Calculated properties

DFT (r2SCAN) run on interstitial O at the asymmetric 52.2° grain boundary (3 -4 0)/(2 -11 10) (Σ75) in fcc Cu, site ranked 50 of 96 from the most stable by a learned potential, 1.04 solute atoms per nm² finished: shortest O-Cu distance = 1.93 Å, Bader charge of the O solute = -1.12 e, Voronoi volume of the O solute = 9.2 Å³